DFT results

crystal, symmetry, case, functional, N(E) within ~0.4 eV of EF [states/eV per atom]
ordered Hf0.5Ti0.5Se2, "P-3m1, No. 164", "chlorine-for-selenium substitution (next to 3 Hf), doped with 25% chlorine", optB88-vdW, 0.483
L12 LaTl3, "Pm-3m, No. 221", -, vdW-DF-cx, 0.403